At the r2SCAN level, orthorhombic RbBiNb<sub>2</sub>O<sub>7</sub> (Pmc2<sub>1</sub>) shows a Nb–O nearest-neighbor distance of 1.76 angstrom, a Bi–O nearest-neighbor distance of 2.19 angstrom and a Rb–O nearest-neighbor distance of 2.97 angstrom.
At the r2SCAN level, tetragonal Zr<sub>2</sub>CuZn (P4/mmm) shows a Zr–Cu nearest-neighbor distance of 2.83 angstrom and a Zr–Zn nearest-neighbor distance of 2.87 angstrom.
According to r2SCAN, Mg5Au2Zn (Pbam) has a Mg–Zn nearest-neighbor distance of 2.72 angstrom and a Mg–Au nearest-neighbor distance of 2.82 angstrom.
At the r2SCAN+U level, trigonal K<sub>3</sub>Mg<sub>2</sub>PuCl<sub>9</sub> (P-3m1) shows a Mg–Cl nearest-neighbor distance of 2.45 angstrom, a Pu–Cl nearest-neighbor distance of 2.82 angstrom and a K–Cl nearest-neighbor distance of 3.32 angstrom.
According to r2SCAN, tetragonal Sc<sub>2</sub>MnGa<sub>5</sub> (I4/mmm) has a closest Ga–Ga contact distance of 2.87 angstrom, a Mn–Ga nearest-neighbor distance of 2.87 angstrom and a Sc–Ga nearest-neighbor distance of 2.87 angstrom.
At the r2SCAN level, orthorhombic Sc<sub>3</sub>Ni<sub>6</sub>P<sub>5</sub> (Pmmn) shows a Ni–P nearest-neighbor distance of 2.20 angstrom and a Sc–P nearest-neighbor distance of 2.74 angstrom.
At the r2SCAN level, Ni2Pd6Pt (C2/m) shows a closest Ni–Ni contact distance of 2.60 angstrom, a Ni–Pd nearest-neighbor distance of 2.60 angstrom and a Pd–Pt nearest-neighbor distance of 2.74 angstrom.
According to r2SCAN+rVV10, monoclinic Na<sub>4</sub>TiSe<sub>4</sub> (C2/c) has a Ti–Se nearest-neighbor distance of 2.35 angstrom and a Na–Se nearest-neighbor distance of 2.84 angstrom.
At the r2SCAN+rVV10 level, triclinic C<sub>10</sub>H<sub>16</sub>N<sub>4</sub>O<sub>8</sub>P<sub>2</sub> (P-1) shows a H–O nearest-neighbor distance of 1.00 angstrom, a H–N nearest-neighbor distance of 1.01 angstrom, a C–H nearest-neighbor distance of 1.08 angstrom, a C–N nearest-neighbor distance of 1.33 angstrom and a P–O nearest-neighbor distance of 1.51 angstrom.
According to r2SCAN, orthorhombic Mg<sub>2</sub>Ni<sub>5</sub>P<sub>3</sub> (Cmc2<sub>1</sub>) has a Ni–P nearest-neighbor distance of 2.19 angstrom, a Mg–P nearest-neighbor distance of 2.50 angstrom and a Mg–Ni nearest-neighbor distance of 2.55 angstrom.
According to r2SCAN, orthorhombic CoGeOSe (Pca2<sub>1</sub>) has a Ge–O nearest-neighbor distance of 1.90 angstrom, a Co–O nearest-neighbor distance of 1.94 angstrom and a Co–Se nearest-neighbor distance of 2.40 angstrom.
According to r2SCAN, monoclinic Sc<sub>2</sub>Ni<sub>2</sub>Ge (C2/c) has a closest Ni–Ni contact distance of 2.35 angstrom, a Ni–Ge nearest-neighbor distance of 2.41 angstrom and a Sc–Ni nearest-neighbor distance of 2.69 angstrom.
According to r2SCAN+rVV10, monoclinic Na<sub>3</sub>Sr<sub>2</sub>NpS<sub>6</sub> (C2/m) has a Np–S nearest-neighbor distance of 2.61 angstrom, a Na–S nearest-neighbor distance of 2.84 angstrom and a Sr–S nearest-neighbor distance of 2.95 angstrom.
According to r2SCAN, monoclinic Li<sub>6</sub>Br<sub>5</sub>Cl (C2/m) has a Li–Cl nearest-neighbor distance of 2.63 angstrom and a Li–Br nearest-neighbor distance of 2.69 angstrom.
At the r2SCAN level, orthorhombic ScPd<sub>2</sub>Au (Pmmn) shows a Pd–Au nearest-neighbor distance of 2.81 angstrom and a Sc–Pd nearest-neighbor distance of 2.83 angstrom.
According to r2SCAN, tetragonal V<sub>2</sub>CoNiIr<sub>2</sub>Al<sub>2</sub> (P-4m2) has a V–Co nearest-neighbor distance of 2.55 angstrom, a V–Ir nearest-neighbor distance of 2.55 angstrom, an Ir–Al nearest-neighbor distance of 2.56 angstrom and a Ni–Al nearest-neighbor distance of 2.56 angstrom.
According to r2SCAN, triclinic Hf<sub>2</sub>ON<sub>2</sub> (P1) has a Hf–N nearest-neighbor distance of 2.05 angstrom and a Hf–O nearest-neighbor distance of 2.12 angstrom.
At the r2SCAN level, orthorhombic Zr<sub>2</sub>AlSn<sub>3</sub> (Amm2) shows an Al–Sn nearest-neighbor distance of 2.90 angstrom and a Zr–Sn nearest-neighbor distance of 2.94 angstrom.
According to r2SCAN, cubic TiFeCoSn (F-43m) has a Fe–Sn nearest-neighbor distance of 2.63 angstrom, a Ti–Co nearest-neighbor distance of 2.63 angstrom and a Ti–Fe nearest-neighbor distance of 2.63 angstrom.
At the r2SCAN+rVV10 level, triclinic K<sub>2</sub>AgSbCl<sub>6</sub> (P-1) shows a Sb–Cl nearest-neighbor distance of 2.65 angstrom, an Ag–Cl nearest-neighbor distance of 2.68 angstrom and a K–Cl nearest-neighbor distance of 3.12 angstrom.
At the r2SCAN level, tetragonal Rh<sub>2</sub>In<sub>2</sub>Ga (P4/mbm) shows a Rh–Ga nearest-neighbor distance of 2.47 angstrom and a Rh–In nearest-neighbor distance of 2.69 angstrom.
At the r2SCAN+rVV10 level, Hg3Al2Se6 (R3) shows an Al–Se nearest-neighbor distance of 2.37 angstrom and a Hg–Se nearest-neighbor distance of 2.57 angstrom.
At the r2SCAN level, monoclinic NbP<sub>4</sub>O<sub>12</sub> (C2/c) shows a P–O nearest-neighbor distance of 1.45 angstrom and a Nb–O nearest-neighbor distance of 1.97 angstrom.
At the r2SCAN level, tetragonal HfNbAg (P4/nmm) shows a closest Ag–Ag contact distance of 2.84 angstrom, a closest Nb–Nb contact distance of 2.84 angstrom and a Hf–Ag nearest-neighbor distance of 2.92 angstrom.